{"compound": "SnGeSb2TeSe4", "space_group": "Cm", "method": "PET-OMat-S (machine-learned potential)", "formation energy [eV/atom]": -0.2}
{"compound": "VWS2Se2", "space_group": "P-6m2, No. 187", "method": "DFT (LDA)", "remark": "doubtful: it includes the strain energy of another functional's geometry", "formation energy [eV/atom]": -0.9}
{"compound": "BaPb", "space_group": "Cmcm", "method": "rSCAN", "remark": "doubtful: it includes the strain energy of another functional's geometry", "formation energy [eV/atom]": -0.8, "experiment": "formation enthalpy = -36 kcal/mol (298 K)"}
{"compound": "MgCrF5", "space_group": "C2/c", "method": "PBE+U", "formation energy [eV/atom]": -3.4}
{"compound": "AsSbSeTe2", "space_group": "Imm2", "method": "PBE+D3", "remark": "doubtful: it includes the strain energy of another functional's geometry", "formation energy [eV/atom]": 0.1}
{"compound": "LiCaP", "space_group": "P-62m, No. 189", "method": "DFT-PBE", "formation energy [eV/atom]": -1.1}
{"compound": "R-niobium pentoxide", "method": "DFT-PBEsol", "formation energy [eV/atom]": -2.8, "experiment": "Nb2O5 (phase not stated): formation enthalpy = -1905 kJ/mol (298 K)"}
{"compound": "GaB3N3P", "space_group": "Pmm2, No. 25", "method": "PBE+D3(BJ)", "formation energy [eV/atom]": -0.4}
{"compound": "Hf2Ti3VN6", "space_group": "Cm, No. 8", "method": "DFT-r2SCAN", "formation energy [eV/atom]": -1.8}
{"compound": "TaNbN2", "space_group": "P-3m1, No. 164", "method": "DFT-PBEsol", "remark": "doubtful: it includes the strain energy of another functional's geometry", "formation energy [eV/atom]": -1.3}
{"compound": "Pt4GeSi3", "space_group": "Pm, No. 6", "method": "DFT-PBEsol", "formation energy [eV/atom]": -0.7}
{"compound": "Ga2NI", "space_group": "P-6m2, No. 187", "method": "r2SCAN+rVV10", "formation energy [eV/atom]": 0.0}
{"compound": "AlB7P8", "space_group": "Imm2, No. 44", "method": "DFT-PBEsol", "remark": "doubtful: it includes the strain energy of another functional's geometry", "formation energy [eV/atom]": 0.2}
{"compound": "Zn2SO4", "space_group": "P2/c, No. 13", "method": "DFT (LDA)", "formation energy [eV/atom]": -1.4}
{"compound": "kesterite-type Cu2HgSnSe4", "method": "DFT (LDA)", "remark": "doubtful: it includes the strain energy of another functional's geometry", "formation energy [eV/atom]": -0.2}
{"compound": "Na2H2OS", "space_group": "Pm, No. 6", "method": "DFT-PBE", "formation energy [eV/atom]": -1.0}
{"compound": "HfVS4", "space_group": "P-4m2, No. 115", "method": "vdW-DF", "formation energy [eV/atom]": -1.2}
{"compound": "InScO3", "space_group": "R32, No. 155", "method": "DFT-PBE", "remark": "doubtful: it includes the strain energy of another functional's geometry", "formation energy [eV/atom]": -2.5}
{"compound": "Ba2SnTiO6", "space_group": "P4/mmm, No. 123", "method": "SevenNet-0 (machine-learned potential)", "formation energy [eV/atom]": -2.7}
{"compound": "Pb2HgH6", "space_group": "I4/mmm, No. 139", "method": "DFT-PBEsol", "formation energy [eV/atom]": 0.4}
{"compound": "AlB5N6", "space_group": "Amm2, No. 38", "method": "DFT (LDA)", "remark": "doubtful: it includes the strain energy of another functional's geometry", "formation energy [eV/atom]": -1.2}
{"compound": "Zr2Si4C5", "space_group": "R-3m, No. 166", "method": "PET-OMAD-S (machine-learned potential)", "remark": "doubtful: it includes the strain energy of another functional's geometry", "formation energy [eV/atom]": -0.2}
{"compound": "SnGe2Te3", "space_group": "P3m1, No. 156", "method": "DFT-PBEsol", "formation energy [eV/atom]": -0.2}
{"compound": "YGa2AlN4", "space_group": "P-42m, No. 111", "method": "DFT (LDA)", "remark": "doubtful: it includes the strain energy of another functional's geometry", "formation energy [eV/atom]": -1.1}
{"compound": "Ta3VO10", "space_group": "Cm, No. 8", "method": "RPBE", "remark": "doubtful: it includes the strain energy of another functional's geometry", "formation energy [eV/atom]": -2.4}
{"compound": "Ta2Nb2WSi5", "space_group": "R-3m, No. 166", "method": "PW91", "remark": "doubtful: it includes the strain energy of another functional's geometry", "formation energy [eV/atom]": 0.0}
{"compound": "Ag5CuSb2", "space_group": "Pm, No. 6", "method": "PBE+D3(BJ)", "formation energy [eV/atom]": 0.1}
{"compound": "MoReSe4", "space_group": "P-6m2, No. 187", "method": "DFT (LDA)", "remark": "doubtful: it includes the strain energy of another functional's geometry", "formation energy [eV/atom]": -0.4}
{"compound": "Hf3Nb3SnSb", "space_group": "R3, No. 146", "method": "DFT-PBE", "remark": "doubtful: it includes the strain energy of another functional's geometry", "formation energy [eV/atom]": -0.2}
{"compound": "RuIrSi4", "space_group": "R-3m", "method": "DFT-PBEsol", "formation energy [eV/atom]": -0.4}
{"compound": "lithium metaarsenite", "space_group": "R-3m, No. 166", "method": "PBE+D3(BJ)", "formation energy [eV/atom]": -1.3}
{"compound": "Zn4SSe2Te", "space_group": "P3m1, No. 156", "method": "DFT-PBE", "formation energy [eV/atom]": -0.6}